Within GGA-PBEsol, rhombohedral Zn2RuGa3 (space group R-3m) is found to have a cell volume per atom of 15.4 Å3/atom.

trigonal SrCa2As2 (space group P-3m1) was studied in GLLB-SC, where its electron effective mass equals 0.76 m₀.